Simulation summary

Within rev-vdW-DF2, Mo(cyclo[C(CH2)CHCHCHCHCH])(PhMe) adsorbed on Mo(110) precovered with 9.1 O per nm² (1.75 nm² cell) is found to have a shortest molybdenum-molybdenum bond from adsorbate to surface of 2.60 Å, a minimum adsorbate–surface C–Mo distance of 2.31 Å, a longest intra-adsorbate C-C bond length of 1.51 Å and a length of the longest Mo-C bond within the adsorbed species of 2.51 Å.

Within r²SCAN + T-matrix and Boltzmann transport, Cl on P's site in zinc-blende InP (F-43m) (neutral, Cl relaxed off the site, like an interstitial beside a vacancy, 1e20 defects/cm³) (remark: this method missed its lab check; rough, as an atom is too loosely held to be harmonic) is found to have a κ$_{L}$ (300 K, boundary MFP 20 nm) of 3.02 W m-1 K-1, a κ$_{L}$ (300 K, boundary MFP 100 nm) of 5.21 W m-1 K-1 and a κ$_{L}$ (300 K, boundary MFP 1000 nm) of 7.72 W m-1 K-1.